Calculated properties

crystal & case & method & remark & Bader charge of the attacked Nb [e] & Bader charge of the leaving O [e] & Bader charge of the molecule's Cl [e] & Bader charge of the transferred H [e] \\
\hline
Nb2O5 in non-crystalline form & reaction Nb-O + HCl → Nb-Cl + H-O of one molecule with one Nb-O bond, product structure from scission of a representative 1.94 Å bond in a 166° Nb–O–Nb bridge, target Nb originally bound to 7 O, departing O to 2 Nb & r²SCAN+rVV10 & a learned potential made the glass; other bonds change too; the molecule falls apart with no barrier; the attacked bond doesn't fully break & 2.80 & -1.25 & -0.57 & 0.65 \\